Calculated properties

[PBEsol + harmonic transition-state theory on rescaled RPBE geometries and vibrations] nickel (space group Fm-3m, No. 225), interstitial B diffusion, FM (remark: the same calculation in RPBE missed its lab check on diffusivities): log10 of the diffusion coefficient in m²/s at 100 °C = -25.9, log10 of the diffusion coefficient in m²/s at 400 °C = -16.9, log10 of the diffusion coefficient in m²/s at 800 °C = -12.7, apparent activation energy of the diffusion coefficient at 400 °C = 1.50 eV, common logarithm of the diffusion frequency factor D₀ in m²/s at 400 °C = -5.6
[r2SCAN+rVV10] SiMe4 adsorbed on amorphous Al2O3 with 7.2 F per nm², adsorbed as the whole molecule, 0.90 per square nanometre (remark: one small patch, and a learned potential made the glass; the surface is metastable, as it has a lower form): q_ads (Bader, net) = 0.04 e, vacuum level shift upon adsorption = -0.65 eV
[HSE06] extra H atom at an interstitial site near the amorphous HfO2/amorphous SiO2 interface, depth of 4.0 Å in amorphous HfO2 from interface 1, 1 O neighbor(s) in charge state +2, 3 Hf neighbor(s) in charge state -1 (remark: one site in one model; a metastable level; the glass itself may hold the carrier; the H stays a proton, with its electrons on the stack's own atoms; this method missed its lab check): defect level (+1/0) above EV of a-HfO2 = 5.50 eV, (+1/0) charge transition level below the CBM of amorphous HfO2 = 0.06 eV, defect level (+1/0) above EV of a-SiO2 = 6.26 eV, (+1/0) charge transition level below the CBM of amorphous SiO2 = 1.21 eV
[RPBE//rev-vdW-DF2] reaction Rh(acac)(cod)* → Rh(cyclo[CH2CH2CHCHCH2CHCHCH])(acac)* + H* on Rh(211) precovered with 7.9 O per nm², 1.78 nm² cell, acac: acetylacetonate, cod: 1,5-cyclooctadiene (remark: the surface itself rearranges; the barrier may be too high, as the path starts above the reactants' lowest state; the reactant is unbound in this method, so this means little): intrinsic activation energy of the surface step, from the adsorbed reactant = 1.41 eV
[ωB97X-D3(BJ)] prereaction complex for the ligand exchange TaH3Br2(g) + BH3(g) → TaH4Br(g) + BH2Br(g), S = 0: relative entropy at 298 K and 1 bar (vs. separated reactants) = -164.4 J/(mol K), r_Ta–B (extra reactant–reactant bond) = 2.20 Å, order of the additional tantalum-boron bond between the two reacting species from Mayer analysis = 0.66, r_Ta–H (extra reactant–reactant bond) = 2.00 Å, order of the additional tantalum-hydrogen bond between the two reacting species from Mayer analysis = 0.32, r_H–B (extra reactant–reactant bond) = 1.27 Å
[rev-vdW-DF2] CH2* → CH* + H* on Si-terminated HfSi(210) (b < c < a) (remark: this method missed its lab check): intrinsic activation energy of the surface step, from the adsorbed reactant = 0.97 eV
[HISS] HZO (space group Pc, No. 7), La_Zr defect, net magnetization 2 μB (q = +1), 1 μB (q = 0) (remark: the same atoms are lower as another defect; such values missed their lab check): classical (Franck-Condon) emission energy for radiative electron capture at charge +1 = 4.05 eV
[LAK on r2SCAN geometries] a-InGaZnO (In:Ga:Zn = 1:4:1), Ga atom (neighbours O at 1.85, 1.89, 1.94 and 2.00 Å; H at 1.63 Å; nearest metal Ga at 3.09 Å; 1.63 Å from the defect) at interstitial H (charge -1; as H on metal; nearest metals Ga at 1.6 Å, Zn at 1.8 Å, Ga at 2.8 Å, Ga at 2.9 Å and Ga at 3.0 Å) (remark: such values missed their lab check; a learned potential made the glass; usually not the lowest form at this charge): C_Q (e²qQ/h) of ⁷¹Ga = 22.1 MHz, EFG asymmetry parameter η = 0.77
[r2SCAN+rVV10] shorted MFM stack of RuAl(110)/o-Hf0.5Zr0.5O2(001) (Pca21)/RuAl(110), 8 ML (cation planes), ordered, CsCl-type RuAl strained in-plane to the film, sharp interfaces, single domain, cubic-fluorite reference for P, 1/2 extra H per terminal cation at the top interface, P toward the top interface (remark: not checked against measurements): film-center-to-bulk ratio of out-of-plane polarization = 103 %
[HSE06 + one-dimensional multiphonon theory] molybdenite (molybdenum disulfide) (space group P63/mmc, No. 194), Re_Mo defect, net magnetization 0 μB (q = +1), 1 μB (q = 0) (remark: the carrier changes its orbital on the way; other routes probably dominate; such values missed their lab check badly, and real capture can be far faster): hole capture cross section by direct multiphonon emission at 300 K for the defect in charge state 0 = 2.4e-21 cm², hole capture cross section by direct multiphonon emission at 150 K for the defect in charge state 0 = 3.8e-24 cm², hole capture cross section by direct multiphonon emission at 450 K for the defect in charge state 0 = 7.6e-20 cm², Cp (300 K, direct multiphonon capture, defect charge q = 0 before capture) = 3.4e-14 cm³/s, Ea(σp) near 300 K, q = 0 before capture = 0.24 eV
[PBEsol ΔSCF on r2SCAN+rVV10 geometries] Si(100)-(2×1), with one NH2 and one H on each dimer, and every NH2 on the same side of the row, Si atom (bonded to 4 F, and to N of the surface) of intact adsorbed SiF4, coverage 0.85 per nm² (remark: not checked against measurements): ΔBE(Si 2p3/2) vs. gas-phase SiF4 (reference Si bonded to 4 F) = -3.68 eV
[optB88-vdW//rev-vdW-DF2] the reaction Mo((CH3)3CN)2(N(CH3)2)2* → Mo((CH3)3CN)(N(CH3)2)2* + (CH3)3CN* on Mo/Si-terminated tetragonal MoSi2(110) (remark: this method puts whole depositions too far uphill): reaction energy at infinite separation of the adsorbed species = -1.78 eV
[r²SCAN] diamond-cubic Ge (space group Fd-3m), vacancy of Ge next to interstitial F, at the measured lattice, charge -3, atom: F with 1 Ge at 1.79 Å, part of the defect: ground-state Bader charge of F = -0.76 e
[rev-vdW-DF2] O in a subsurface interstitial site below the mixed Si–Ti terminated (131) face of C54-phase TiSi2, axes a < b < c, the most weakly bound atom of an adsorbed layer of 5.4 O atoms/nm² (4 per cell), with the others left on the surface, most stable site up to 2.15 Å deep (remark: this method missed its lab check on pure metals; metastable, as a structure with another adatom moved lies lower): energy difference ΔE with respect to O at the surface adsorption site = 1.64 eV
[PBEsol on HSE06 geometries] beta-gallium oxide (space group C2/m, No. 12), Re_Ga defect, charge +1, spin 3/2, on the Ga site with 6 O at a mean 2.00 Å, about Cs symmetry, nucleus: Ga with 6 O at 1.91 to 2.13 Å, 3.11 Å from the atom with the most spin, mean of 2 alike: ⁶⁹Ga quadrupole coupling constant = 10.1 MHz, N↑ − N↓ in the atom's Voronoi cell = 0.015 electrons
[r²SCAN] wurtzite gallium nitride (space group P63mc, No. 186), Ga_i-P_N associate, net magnetization 1 μB (q = +2), 0 μB (q = +1) (remark: one charge is never the lowest (negative U); this method missed its lab check): (+2/+1) double donor level above the valence band = 1.34 eV, (+2/+1) double donor level below the conduction band = 1.02 eV
[RPBE on rescaled r2SCAN geometries] diniobium nitride (space group P-31m, No. 162), Cl_i defect, other low-energy Cl position, neighbour shell 6 Nb/1 N, with host N displaced from ideal sites, 2.07 Å from the nearest ideal Nb site (remark: not checked against measurements; the lowest interstitial has a host atom off its site, which may take a high barrier to reach): energy relative to the most stable r2SCAN site (Cl with 6 Nb and 1 N neighbors, host N displaced off the lattice sites) excluding zero-point energy = 0.06 eV
[HISS] C_O with an additional H near the a-SiO2/a-InGaZnO4 interface, model 2, a-InGaZnO4 side of interface 1, d = 6.6 Å (remark: one site in one model; includes a wider rearrangement of the stack; an unsure charge correction; a nearby site is lower; a lower state of another sort isn't counted; its depth differs with its charge; not checked against measurements): energy released on binding a free H atom, with the defect in charge state +3 both before and after = 0.67 eV
[HSE06] rhombohedral BaTiO3 (space group R3m), Ag on Ti's site: emission linewidth at 300 K for electron capture by the -2 charge state = 0.69 eV
[RPBE + transition-state theory with a kT/h prefactor] vacant O site near the interface of SiO2 on both polar faces of GaN, 1.1 Å into the amorphous SiO2 from interface 2, the N face, (000-1), of GaN against SiO2, total charge 0, reaction: Si-Si + a free H atom → Si• + H-Si, or a bridge of H (remark: one path at one site in one model; not checked against measurements): log10 of the ZPE-corrected forward rate constant in s⁻¹ at 125 °C = 5.8, log10 of the ZPE-corrected forward rate constant in s⁻¹ at 400 °C = 8.9, log10 of the ZPE-corrected reverse rate constant in s⁻¹ at 125 °C = -3.8, log10 of the ZPE-corrected reverse rate constant in s⁻¹ at 400 °C = 3.3
[BEEF-vdW on rev-vdW-DF2 geometries] bare Al(111), ordered monolayer of the thiol C6H5F9S (R-SH → RS* + ½ H2, R = 1H,1H,2H,2H-perfluorohexyl), 3.63 molecules per nm², 1 per cell (remark: this kind of calculation missed its lab check; such changes were mostly too negative; a thicker slab binds a little more weakly): work function shift ΔΦ on coating = 0.90 eV
[r2SCAN+rVV10] clean (110) surface of InP, reaction Ti(NMe2)4 → Ti(NMe2)3* + NMe2* (dissociative adsorption), periodic surface cell, 1.47 nm² (remark: this method missed its lab check on barriers; a higher saddle may lie on the way; the saddle covers only a later part of the step; the saddle may be that of another motion): activation energy from the adsorbed state = 0.60 eV, transition state energy with respect to the isolated reactants = -1.04 eV, max(Ej − Ei) over all states i and later states j of the reaction path = 0.60 eV
[PBEsol on r2SCAN+rVV10 geometries] anatase-phase TiO2 with 1 Ti replaced by Er and 1 O replaced by F in a cell of 16 formula units, stress-free Pm cell, most stable ordering found, in the frame of the ideal anatase cell with a ≤ b (remark: this method missed its lab check): high-frequency dielectric constant along a = 6.31, optical dielectric constant along the b axis = 6.51, high-frequency dielectric constant along c = 5.94
[LDA] wurtzite AlN with Zn on 16.7% of the cation sites and Ge on 16.7% of the cation sites, stress-free, one quasi-random Al32Zn8Ge8N48 cell, uniform polarization reversal through the layered hexagonal structure (remark: the same calculation in r2SCAN+rVV10 missed its lab check; real films switch at far lower fields): theoretical intrinsic coercivity from the steepest slope of the polarization-reversal path, forward = 35.8 MV/cm, intrinsic coercive field from the maximum slope of the switching path, backward = 35.1 MV/cm